HSE06 run on IrPdNi4Ge4Si2 in I4mm finished: density of states within about 0.4 eV of the Fermi level = 0.334 states/eV per atom, shear modulus (Hill average) = 41.78 GPa, Young's modulus (Hill average) = 115.3 GPa, highest zone-centre vibration of the computed cell = 394.1 cm⁻¹, Poisson's ratio (Hill average) = 0.379, longitudinal speed of sound in a polycrystal = 4.917 km/s
PBEsol run on YNi₄Ga₆ in P6̄m2, No. 187, neutral nickel-on-gallium antisite defect (12-fold site), 33-atom cell, from the pure elements finished: defect formation energy = 0.64 eV